## Mg17Sr2 (P6_3/mmc)
DFT-r2SCAN results
Sr RMS displacement per axis at 298 K: 0.120 Å
Mg RMS displacement per axis at 298 K: 0.124 Å

## IrCoCa3O6 (C2/c)
r2SCAN+U results
Ca RMS displacement per axis at 298 K: 0.081 Å
Co RMS displacement per axis at 298 K: 0.097 Å
Ir RMS displacement per axis at 298 K: 0.058 Å
O RMS displacement per axis at 298 K: 0.094 Å